Simulation summary

Crystal	Space group	System	Theory	Remark	Result
MFM capacitor at 0 V (ferroelectric: Pca21 Hf0.5Zr0.5O2 (111), both electrodes: Pt (111))	-	6 cation planes thick, ordered alloy, fcc Pt strained to fit the film, abrupt single-domain model, polarization counted from cubic fluorite, with 1/2 O added and 1/2 H added for each outermost cation at its top interface, polarized toward the top interface, at the interface that the polarization points toward	r²SCAN+rVV10	not checked against measurements; an electrode reconstructed; the film reconstructed here	max. height of film O above the film's terminating cation layer 1.39 Å
amorphous In-Ga oxide (In:Ga = 1:5)	-	O atom (neighbours Ga at 1.83 Å (which has 5 O), Ga at 1.96 Å (5 O), In at 2.13 Å (6 O)), defect-free, quenched sample 7, 1 eV broadening, energy scale calibrated to ZnO's measured peak	r²SCAN with a full core hole	not checked against measurements; a learned potential made the glass	peak absorption cross section at the oxygen K edge (1st peak out of 3) 1.19 Mb; oxygen K-edge photoabsorption cross section at peak 2 of 3 0.72 Mb; photoabsorption cross-section σ at the 3rd of 3 O K-edge peaks 0.41 Mb
amorphous HfO2 surface model (OH coverage = 6.7 nm⁻²)	-	band of the symmetric Hf-O stretch of OH bonded to two Hf (mixed with the Hf-O stretch of OH bonded to Hf; one mode per cell) at the reacting site before the step O-H* + HfCl4 → O-HfCl3* + HCl, 1.2 nm² per periodic cell	r²SCAN+rVV10	not checked against measurements; one small patch, and a learned potential made the glass; less sure, as it couples to atoms that were held	out-of-plane IR intensity per cell 15 km/mol
a-InGaO (In:Ga = 2:1)	-	In atom (bonded to 7 O; 3.80 Å from the defect) at an O vacancy holding one H (charge -1; as H on metal; the missing O was bonded to 1 In and 2 Ga; nearest metals Ga at 1.7 Å, Ga at 1.9 Å, In at 1.9 Å, In at 3.2 Å and In at 3.3 Å)	r2SCAN meta-GGA	such values missed their lab check, which had only other elements; a learned potential made the glass; it may ionize in a larger cell; metals trap two of the electrons, and in HSE06 such forms are almost never as stable as charge +1	¹¹⁵In quadrupolar coupling constant C_Q 153 MHz; asymmetry η_Q of the quadrupole coupling tensor 0.04
clean InSb(110) surface	-	reaction SiH4(g) → SiH3* + H* (dissociative adsorption; SiH3 goes to the Sb atom and H to the In atom) at two bonded surface atoms (bare In and bare Sb), in-plane supercell area 1.80 nm²	rev-vdW-DF2//r²SCAN+rVV10	r2SCAN+rVV10 missed its lab check on barriers	surface reaction barrier from the adsorbed reactant, E_act 1.32 eV; energy of the transition state above the separated reactants 1.06 eV; E_a,rev 0.32 eV; energetic span δE, max(E_j − E_i) with state j after state i 1.32 eV
SiF3I adsorbed on Si-terminated Mo5Si3(110)	-	-	r²SCAN+rVV10//rev-vdW-DF2	the same calculation in rev-vdW-DF2 missed its lab check on binding energies	G_ads (harmonic), 10 Pa, 200 °C 0.80 eV; G_ads (harmonic), 10 Pa, 300 °C 1.04 eV; G_ads (harmonic), 10 Pa, 400 °C 1.27 eV
amorphous Si2N2O with surface concentrations [NH2] = 1.7 nm⁻², [OH] = 3.4 nm⁻² and [NH] = 3.4 nm⁻²	-	etch step (*N)(*O)2SiF + H2O(g) → (*N)(*O)SiF(OH) + *OH (H2O breaking the Si-O back bond), reacting Si with initial Si–F 1.59 Å, Si–O 1.62 and 1.62 Å and Si–N 1.70 Å, 1.62 Å bond cleaved, 1.18 nm² supercell	RPBE//r²SCAN+rVV10	not checked against measurements; one patch of a glass that a learned potential made; one site of one small amorphous model; the surface is metastable, as it has a lower form	E_ads = E(surface + reactant) − E(surface) − E(reactant) -0.44 eV
interstitial In in amorphous Ta50C25N25	-	optimized from starting points in the largest free-volume pockets, avg. over sites	r2SCAN meta-GGA	a learned potential made the glass	net Bader charge on In in the relaxed resting position 0.27 e; V_B(In), relaxed site 17.2 Å^3; on-site magnetic moment of indium in its relaxed configuration 0 Bohr magnetons; nearest-neighbor distance of In in the relaxed structure 2.22 Å
a-GaZnO (Ga:Zn = 2:1)	-	O atom (bonded to 2 Ga and 1 Zn; 3.20 Å from the defect) at an O vacancy holding one H (charge +1; as H on metal; the missing O was bonded to 2 Ga and 1 Zn; nearest metals Zn at 1.9 Å, Ga at 2.0 Å, Ga at 2.5 Å, Ga at 3.1 Å and Ga at 3.2 Å)	r2SCAN meta-GGA	not checked against measurements; a learned potential made the glass; without the cell's charged background, about 0.2 eV higher per unit of positive charge; with the core hole its sign may differ	O 1s binding energy shift in the initial-state approximation, relative to the O mean in the pristine film 0.30 eV; ΔE_B(O 1s, initial state) with respect to the same site in the defect-free cell 0.05 eV
gas-phase dissociative ionization e⁻ + ZnMe2(NHMe2) → ZnMe2 + HNMe2⁺ + 2 e⁻	-	-	CCSD(T)//ωB97X-D3(BJ)	not checked against measurements	minimum energy thermochemically required for the reaction at 0 K 8.78 eV
Pt	Fm-3m	Y on Pt's site at the coherent twin boundary on (111)	PBEsol on r²SCAN geometries	not checked against measurements	segregation energy at the site closest to the fault plane (negative = bound) -0.089 eV; E_seg at the most stable site near the fault, negative for binding -0.167 eV
AlN	-	iridium on the aluminum site (IrAl), N↑ − N↓ equivalent to 1 μB at q = +1 and 2 μB at q = 0	DD-r²SCAN	such barriers missed their lab check, and real ones can be far lower	Marcus activation energy for hole capture by the defect in charge state 0 1.28 eV